Computed values

We ran DFT (PBEsol) on a neutral platinum-site vacancy (V(Pt)) (5-fold site) in calcium tantalum platinum germanide Ca2TaPt3Ge4 (P-4m2) (30-atom cell, from the pure elements) and found that its formation energy is 1.7 eV. When a neutral As vacancy (site 3 of 3) in La2Pd3AuAs4 (P-4m2) (30-atom cell, from the pure elements) is calculated with optPBE-vdW (remark: doubtful: it includes the strain energy of another functional's geometry), the formation energy is 1.1 eV. We ran DFT (r2SCAN) on a neutral tellurium interstitial (Te(i)) in calcium lanthanum telluride CaLa4Te5 (I4/m) (30-atom cell, from the pure elements) and found that its formation energy is 1.6 eV. When a neutral zirconium-site vacancy (V(Zr)) (site 3 of 3) in Zr3HfS4Se4 (P1) (24-atom cell, from the pure elements) is calculated with r2SCAN+D3(BJ), the formation energy is 7.3 eV. We ran PET-OMat-S (machine-learned potential) on a neutral arsenic-site vacancy (V(As)) (next to 4 Ga) in Ga4InBAs6 (P-4m2) (24-atom cell, from the pure elements) and found that its formation energy is 2.7 eV. We ran DFT (PBEsol) on a neutral H interstitial in Cs2PdH4 (P42/mnm) (28-atom cell, from the pure elements) and found that its formation energy is 0.7 eV. When a neutral antimony-site vacancy (V(Sb)) (site 3 of 8) in indium aluminum antimonide In7AlSb8 (P1) (32-atom cell, from the pure elements) is calculated with hybrid DFT (HSE06) (remark: doubtful: it includes the strain energy of another functional's geometry), the formation energy is 2.7 eV. We ran rev-vdW-DF2 on a neutral tin antisite on the sulfur site (Sn(S)) (site 2 of 4) in zirconium tin platinum sulfide ZrSnPt2S8 (P-3m1) (36-atom cell, from the pure elements) and found that its formation energy is 1.5 eV.